{"compound": "silver tellurite(0 0 1) slab", "space_group": "P2₁/c", "system": "3.6-Å-thick slab", "method": "PBEsol", "E_vac − E_CBM [eV]": 2.8}
{"compound": "Ga₃PAs₂(1 0 0) slab", "space_group": "C2", "system": "17.8-Å-thick slab", "method": "PBEsol", "E_vac − E_CBM [eV]": 4.2}
{"compound": "Fr5Br4I", "space_group": "Immm", "system": "(100) surface, 10.5 Å film", "method": "PBEsol", "E_vac − E_CBM [eV]": 1.8}
{"compound": "SiSbSe₃", "space_group": "R-3", "system": "nanosheet, 1L nanosheet", "method": "HSE06+D3", "E_vac − E_CBM [eV]": 4.1}
{"compound": "In₅P₂As₂Sb(0 1 0) slab", "space_group": "Cm", "system": "8.6-Å-thick slab", "method": "PBEsol", "E_vac − E_CBM [eV]": 4.0}
{"compound": "CsBiSTe", "space_group": "R3m", "system": "(11-20) surface, 10.9 Å film", "method": "r2SCAN", "E_vac − E_CBM [eV]": 2.6}
{"compound": "La₂SeF₂Cl₂", "space_group": "R-3m", "system": "nanosheet, 2 ML", "method": "vdW-DF2", "E_vac − E_CBM [eV]": 4.5}
{"compound": "silver aluminum selenide(11-20) slab", "space_group": "P3m1", "system": "3.7-Å-thick slab", "method": "optB88-vdW", "E_vac − E_CBM [eV]": 3.4}
{"compound": "CuYMgP₂(11-20) slab", "space_group": "P3m1", "system": "16.0-Å-thick slab", "method": "r2SCAN+D3(BJ)", "E_vac − E_CBM [eV]": 3.2}
{"compound": "Ga₄InNAs₄(0 1 0) slab", "space_group": "Cm", "system": "3.9-Å-thick slab", "method": "PBEsol", "E_vac − E_CBM [eV]": 3.5}
{"compound": "PbCl2", "system": "(001) film, about 9 Å thick", "method": "HSE06@PBE", "E_vac − E_CBM [eV]": 3.1}
{"compound": "Zn₃Sr₂O₅", "system": "(010)-oriented film, with a thickness of about 8 Å, orientation given in the ordered crystal's own axes", "method": "PBEsol", "E_vac − E_CBM [eV]": 2.9}